elementary step CoH(PF3)2* + * → CoH(PF3)* + PF3* on Co(0001); harmonic transition-state theory on rev-vdW-DF2 (remark: this method missed its lab check on barriers; a ligand is bound by another atom than usual; an earlier saddle may be higher; the saddle is mainly another motion than the bond's breaking); log10 of the backward rate constant in site⁻¹ s⁻¹ at 300 °C and unit coverages: 6.8
SiCl3OH_ads → SiCl2OH_ads + Cl_ads on silicon-terminated Mo3Si(110); harmonic transition-state theory on RPBE//rev-vdW-DF2 (remark: DFT didn't follow the whole path); log10 of the backward rate constant in site⁻¹ s⁻¹ at 300 °C and unit coverages: 2.2; common logarithm of the reaction probability per molecule striking the surface from the gas at 300 °C: -11.7
the reaction SiHI* → SiI* + H* on Si-terminated IrSi(011) (axes b < a < c); harmonic transition-state theory on optB88-vdW//rev-vdW-DF2 (remark: the same calculation in rev-vdW-DF2 missed its lab check on barriers; an adsorbate has partly split; the saddle has no imaginary mode on a rigid slab); log10 of the backward rate constant in site⁻¹ s⁻¹ at 300 °C and unit coverages: 10.0
the reaction Ru(EtCp)(dmpd)* → Ru(CH3C(CH)CHC(CH2)CH3)(EtCp)* + H* on Ru(0001), dmpd: 2,4-dimethylpentadienyl; harmonic transition-state theory on optB88-vdW//rev-vdW-DF2 (remark: the same calculation in rev-vdW-DF2 missed its lab check on barriers); log10 of the backward rate constant in site⁻¹ s⁻¹ at 300 °C and unit coverages: -15.1; common logarithm of the reaction probability per molecule striking the surface from the gas at 300 °C: 0.0
splitting of SiH2OCH3* into CH3O* and SiH2* on the NbSi2(10-12) surface with silicon as the outermost layer; harmonic transition-state theory on rev-vdW-DF2 (remark: this method missed its lab check on barriers); log10 of the backward rate constant in site⁻¹ s⁻¹ at 300 °C and unit coverages: 8.7
Al(CH3)2Cl* dissociation to Al(CH3)2* + Cl* at the (111) surface of nickel; harmonic transition-state theory on optB88-vdW//rev-vdW-DF2 (remark: the same calculation in rev-vdW-DF2 missed its lab check on barriers; the path may not begin at the reactant's pose; it probably has a faster way to split); log10 of the backward rate constant in site⁻¹ s⁻¹ at 300 °C and unit coverages: 10.8; common logarithm of the reaction probability per molecule striking the surface from the gas at 300 °C: 0.0
elementary step N2* → 2 N* on NiAl(110) with mixed Al/Ni termination; harmonic transition-state theory on RPBE//rev-vdW-DF2; log10 of the backward rate constant in site⁻¹ s⁻¹ at 300 °C and unit coverages: -7.8; common logarithm of the reaction probability per molecule striking the surface from the gas at 300 °C: -26.7
B–Br bond scission of BBr* to B* + Br* over Mo(111); harmonic transition-state theory on r²SCAN+rVV10//rev-vdW-DF2 (remark: the same calculation in rev-vdW-DF2 missed its lab check on barriers; no saddle, as the path falls straight to the products; a reactant or product has no intact minimum); log10 of the backward rate constant in site⁻¹ s⁻¹ at 300 °C and unit coverages: -16.7
SiCl4* dissociation into SiCl3* and Cl* on the Si-terminated (112) surface of tetragonal MoSi2 with 12.1 preadsorbed O atoms per nm², 1.24 nm² cell; harmonic transition-state theory on optB88-vdW//rev-vdW-DF2 (remark: the same calculation in rev-vdW-DF2 missed its lab check on clean surfaces' barriers; the surface itself rearranges; the layer rearranges into a lower form than its reference; the layer has a lower arrangement that the search missed; may include a further rebuilding of the surface); log10 of the backward rate constant in site⁻¹ s⁻¹ at 300 °C and unit coverages: -2.9
*Mo(NH3)I → *MoI + *NH3 on β-Mo2N(001) (Mo/N-terminated); harmonic transition-state theory on optB88-vdW//rev-vdW-DF2 (remark: the same calculation in rev-vdW-DF2 missed its lab check on barriers; the program warned about an electronic state); log10 of the backward rate constant in site⁻¹ s⁻¹ at 300 °C and unit coverages: 6.6
TaCl4_ads → TaCl3_ads + Cl_ads on silicon-terminated TaSi2(10-12); harmonic transition-state theory on r²SCAN+rVV10//rev-vdW-DF2 (remark: the same calculation in rev-vdW-DF2 missed its lab check on barriers; the surface itself rearranges); log10 of the backward rate constant in site⁻¹ s⁻¹ at 300 °C and unit coverages: 3.8
reaction Rh(cod)(Cp)* → Rh(Cp)* + cod* on Rh(111), cod: 1,5-cyclooctadiene; harmonic transition-state theory on RPBE//rev-vdW-DF2 (remark: DFT didn't follow the whole path); log10 of the backward rate constant in site⁻¹ s⁻¹ at 300 °C and unit coverages: -7.9; common logarithm of the reaction probability per molecule striking the surface from the gas at 300 °C: -22.8